A Fe–Mg defect pair ($\mathrm{Fe_{Ga}}$–$\mathrm{Mg_{Ga}}$) in wurtzite gallium(III) nitride (space group P6$_{3}$mc) (charge state 0, Cs symmetry) was studied in PBEsol at r2SCAN's lattice, where its ⟨d(Mg–N)⟩ over 3 N neighbors of the defect Mg equals 2.035 Å.